Calculations on MnNi$_{2}$Cu [Cmmm, #65] with DFT (LDA) (remark: not the ground state; doubtful) yield a net magnetic moment μ of 0.71 Bohr magnetons per atom.

Calculations on ordered In$_{0.4}$Ga$_{0.6}$N [C2, #5] with PET-MAD-S 1.6+D3(BJ) (machine-learned potential) (remark: without LO-TO splitting) yield an ω$_{max}$(Γ) of 659 cm-1.